Calculated properties

the reaction MoO2Cl2* → MoOCl2* + O* on Si-terminated Mo3Si(110) precovered with 3.7 N(CH3)2 per nm², 1.35 nm² cell | RPBE//rev-vdW-DF2 (remark: the layer rearranges into a higher form than its reference, and a lower one may exist; the search may have missed a lower arrangement of the layer) | energy of the transition state relative to the gas-phase reactant 1.03 eV | energy of the transition state less that on the clean surface, both relative to the gas 1.45 eV
MgO (magnesium monoxide), Pt incorporated on the Mg sublattice, charge +1, spin 1/2, about D4h symmetry, nucleus: Mg with 6 O at 2.02 to 2.11 Å, 4.28 Å from the atom with the most spin, mean of 2 alike | r2SCAN on HSE06 geometries | quadrupole coupling eQVzz/h of ²⁵Mg -4.39 MHz | net spin on the atom (in its Voronoi cell) 0.011 electrons
amorphous indium gallium zinc oxide with an atomic ratio of In:Ga:Zn = 3:1:1, In atom (neighbours O at 2.11, 2.12, 2.15 and 2.16 Å; nearest metal Zn at 3.27 Å; 2.12 Å from the defect) with the most spin in its sphere at an O vacancy holding one H (charge 0; as H on metal; the missing O was bonded to 3 In; nearest metals In at 2.0 Å, In at 2.1 Å, In at 2.1 Å, Ga at 3.5 Å and In at 3.8 Å) | HSE06 on r2SCAN geometries (remark: a learned potential made the glass; it may ionize in a larger cell; this form is never the stable one in HSE06) | net s spin on the atom (in its PAW sphere) 0.174 electrons | net p spin on the atom (in its PAW sphere) 0.070 electrons | net d spin on the atom (in its PAW sphere) 0.011 electrons
amorphous In-Zn mixed oxide with a molar In-to-Zn ratio of 2:1, O atom (bonded to 2 In and 2 Zn at 2.02 to 2.19 Å), no defects, quench #7 | LAK on r2SCAN geometries (remark: such values missed their lab check; a learned potential made the glass) | quadrupole coupling C_Q of ¹⁷O -1.72 MHz
N vacancy with added F near the interface of Si₃N₄ on the polar faces of Al₀.₂₅Ga₀.₇₅N, 1.2 Å into the a-Si₃N₄ layer from interface 1 with the (0001) metal face of Al₀.₂₅Ga₀.₇₅N | HSE06 (remark: one site in one model) | net spin moment (charge state 0) 0.00 μB | length of the F atom's shortest bond, to Si (charge state 0) 1.667 Å | intrinsic atomic orbital (IAO) charge of the F atom (charge state 0) -0.50 e
free-standing TiO₂ in the rutile structure (P42/mnm, (110) slab, thickness = 6 cation layers), dopants in the second cation layer: 1 Zn for Ti and 1 O vacancy in a bare 2×1 cell of 38 Å² | r2SCAN on r2SCAN+rVV10 geometries (remark: not checked against measurements) | solution energy (taking up wurtzite ZnO and giving off rutile TiO2) 1.881 eV per Zn | change on doping in the vacuum-level step (face near the dopants minus far face) 0.48 eV
Si (elemental silicon), Ga–Cr complex (Ga_Si–Crᵢ), charge 0, spin 5/2, about C3v symmetry, nucleus: Si with 4 Si at 2.35 to 2.36 Å, 4.55 Å from the atom with the most spin, mean of 3 alike | DD-PBE0 on HSE06 geometries (remark: the isotropic part lacks core polarization) | isotropic ²⁹Si hyperfine coupling a -3.27 MHz | axial ²⁹Si hyperfine coupling b (A∥ = a + 2b) -0.18 MHz
CCOH/Ir(100) adsorption system | rev-vdW-DF2 | net Bader charge on the adsorbate -0.35 e | work function change on adsorption (one adsorbate per 1.19 nm²) -0.19 eV | highest harmonic wavenumber of the adsorbate 3570 cm-1
wurtzite GaN in P63mc, Ge on Ga's site next to Li on Ga's site, in its lowest form at each charge | HSEsol (remark: not checked against measurements) | relaxation volume (charge 0) 0.8 Å³ | slope of the formation energy with tensile biaxial strain in the (001) plane (charge 0) -49 meV/% | slope of the formation energy with tensile strain under uniaxial stress along [100] (charge 0, minimum over orientations) -19 meV/% | slope of the formation energy with tensile strain under uniaxial stress along [100] (charge 0, maximum over orientations) -15 meV/%
W diffusion along the coincidence interface of Ru(0001) with two sheets of graphene, cell matching 13:16, misorientation 13.9°, strain on graphene -1%/-1% | rev-vdW-DF2 (remark: the same calculation in r2SCAN missed its lab check; an idealized interface) | segregation energy from its most stable site in bulk Ru (negative if bound) -0.36 eV
CuAu-ordered Ga₀.₅Al₀.₅As, Ti interstitial defect, ordered alloy | DD-RSH-CAM (remark: a lower state may be missing; a less sure level; less sure for a partly filled d or f shell; this method missed its lab check) | transition level below conduction band (+1/0) 0.05 eV
surface reaction SiBr₂CH₃_ads → CH₃_ads + SiBr₂_ads on Mo₅Si₃(110), Si termination | r2SCAN+rVV10//rev-vdW-DF2 (remark: not checked against measurements) | reaction energy (each species adsorbed separately) -0.20 eV
monoclinic zirconium(IV) oxide in P2₁/c, Cl–Ta complex (Cl_O–Ta_Zr), ground-state structure at each charge state q | HSE06 (remark: not checked against measurements) | change in formation energy at a hydrostatic volume change of -1.5% (charge -2, Fermi level at the valence band top) 176 meV | change in formation energy at a hydrostatic volume change of +1.5% (charge -2, Fermi level at the valence band top) -166 meV | change in formation energy at -2% biaxial strain in the (001) plane (charge -2, Fermi level at the valence band top) 902 meV | change in formation energy at +2% biaxial strain in the (001) plane (charge -2, Fermi level at the valence band top) -743 meV | change in formation energy at -1% strain under uniaxial stress along [100] (charge -2, Fermi level at the valence band top) 148 meV | change in formation energy at +1% strain under uniaxial stress along [100] (charge -2, Fermi level at the valence band top) -152 meV
Rh in Fm-3m, randomly placed Ag atoms on Rh sites, 2.9 per 100 lattice sites | PBEsol | shortest distance from Ag to the nearest Ag 2.68 Å | shortest distance from Ag to the nearest Rh 2.67 Å | shortest distance from Rh to the nearest Rh 2.59 Å
4H-SiC in P63mc, P on C's site next to vanadium (V, which isn't a vacancy) on Si's site, 4H polytype, charge +1, spin 1/2, on the quasi-cubic site of C and the quasi-cubic site of Si, about Cs symmetry, nucleus: V with 4 C at 1.89 to 2.40 Å, 1 P at 2.31 Å and 1 Si at 2.63 Å, part of the defect and with the most spin | PBEsol on HSE06 geometries (remark: not checked against measurements) | quadrupole coupling eQVzz/h of ⁵¹V 4.83 MHz
shorted metal/Al₀.₆₇Sc₀.₃₃N/metal structure ((0001)-oriented wurtzite film, Co(0001) electrodes), thickness: 8 cation planes, alloy ordering: zigzag chains of the minority cation, electrodes: hcp Co strained to the film, model: abrupt, single-domain | r2SCAN+rVV10 (remark: not checked against measurements; an electrode reconstructed) | out-of-plane zero-field polarization of the structure in the film's middle (counted from the layered hexagonal structure) 107.3 μC/cm² | electric displacement field in the film's middle 107.6 μC/cm² | out-of-plane strain in the film's middle (relative to the bulk at the same in-plane lattice) 0.3 %